At the DFT (PBEsol) level, rhombohedral ordered Sn<sub>0.5</sub>Ge<sub>0.3</sub>Si<sub>0.2</sub> (space group R3m, no. 160) shows a ΔE<sub>f</sub> of 0.14 eV per atom. According to hybrid DFT (HSE06), cubic PtInSi (space group F-43m, no. 216) (remark: doubtful: it includes the strain energy of another functional's geometry) has a ΔE<sub>f</sub> of -0.42 eV per atom. According to hybrid DFT (HSE06), Pd2Ga2Al (space group P-3m1) (remark: doubtful: it includes the strain energy of another functional's geometry) has a ΔE<sub>f</sub> of -0.77 eV per atom. According to DFT (LDA), hexagonal Ti<sub>4</sub>GaGeN<sub>2</sub> (space group P-6m2, no. 187) has a ΔE<sub>f</sub> of -1.47 eV per atom. At the DFT (LDA) level, rhombohedral Hg<sub>2</sub>Zn<sub>4</sub>S<sub>5</sub>Se (space group R3m, no. 160) shows a ΔE<sub>f</sub> of -0.65 eV per atom. At the PET-OMat-S (machine-learned potential) level, orthorhombic Y<sub>2</sub>NiGe (space group Amm2, no. 38) shows a ΔE<sub>f</sub> of -0.69 eV per atom. At the r2SCAN-L level, WRu2Ga (space group Fm-3m) shows a ΔE<sub>f</sub> of -0.12 eV per atom. According to DFT (r2SCAN), hexagonal NaGaGe (space group P6<sub>3</sub>/mmc, no. 194) has a ΔE<sub>f</sub> of -0.22 eV per atom. According to DFT (r2SCAN), thortveitite-type In<sub>2</sub>Ge<sub>2</sub>O<sub>7</sub> has a ΔE<sub>f</sub> of -1.84 eV per atom. At the PET-MAD-S 1.6 (machine-learned potential) level, LaPt2Zn3 (space group P6/mmm) shows a ΔE<sub>f</sub> of -0.79 eV per atom. At the DFT (r2SCAN) level, tetragonal WPtHg (space group P4/nmm, no. 129) shows a ΔE<sub>f</sub> of -0.03 eV per atom. At the DFT (PBEsol) level, orthorhombic Zn<sub>2</sub>ZrO<sub>4</sub> (space group Pbam, no. 55) shows a ΔE<sub>f</sub> of -2.25 eV per atom. According to rMS-RPBEl, orthorhombic NbAuAg (space group Cmme, no. 67) (remark: doubtful: it includes the strain energy of another functional's geometry) has a ΔE<sub>f</sub> of -0.13 eV per atom. At the OFR2 level, tetragonal Ir<sub>2</sub>NiGa (space group P4/mmm, no. 123) shows a ΔE<sub>f</sub> of -0.20 eV per atom. According to RPA@r2SCAN, cubic TiIrZnCu (space group F-43m, no. 216) has a ΔE<sub>f</sub> of -0.28 eV per atom. According to hybrid DFT (HSE06), orthorhombic ordered Hg<sub>0.75</sub>Zn<sub>0.25</sub>Te (space group Amm2, no. 38) has a ΔE<sub>f</sub> of -0.36 eV per atom.